Computed values

Ni2Be3Ge (P-3m1) was studied in r2SCAN, where its net magnetization equals 0.00 μB/atom.
B1 aluminium nitride (temperature: 300, grain: 20) was studied in r2SCAN, where its lattice thermal conductivity along the most conductive direction at 300 K (BTE, r2SCAN) equals 75.39 W/(m K), its isotopically pure average lattice thermal conductivity at 300 K (r2SCAN, BTE) equals 75.43 W/(m K), its relative weight of four-phonon processes in the scattering of heat-conducting phonons at 300 K (r2SCAN Boltzmann transport) equals 5.5 %, its Λ at κ_cum/κL = 0.5 (r2SCAN phonon BTE, 300 K) equals 66.4 nm, its κ_lat along the a axis at 300 K from the phonon Boltzmann equation in r2SCAN equals 75.39 W/(m K) and its b-axis κl at T = 300 K obtained by solving the BTE with the r²SCAN functional equals 75.39 W/(m K). As measured, AlN (P63mc) has a thermal conductivity of 285 W/(m K) (300 K).
Within r²SCAN+rVV10, a (100)-oriented surface of BeInAlSiAs4 (I-4) is found to have a surface energy γ of 1.21 J/m^2.
Within HSE06, BaCdGaF7 (C2/c) is found to have a calculated minimum vertical gap between the valence and conduction bands of 6.80 eV, a volumetric mass density of 5.29 g cm⁻³ and a signed distance to the hull of all other phases (positive above) of -3 meV per atom.